Computed values

crystal & symmetry & functional & average volume per atom [Å3/atom] \\
\hline
V$_4$S$_3$Cl$_2$ & R3m & DFT-r2SCAN & 18 \\